{"compound": "SnCdTe₂", "space_group": "P6̄m2", "system": "at 6 GPa", "method": "revPBE", "density of states within about 0.2 eV of the Fermi level [states/eV per atom]": 0.444}
{"compound": "MoNi", "space_group": "P-6m2", "method": "DFT (r2SCAN)", "density of states within about 0.2 eV of the Fermi level [states/eV per atom]": 0.931, "mean Fermi velocity [10⁵ m/s]": 4.538}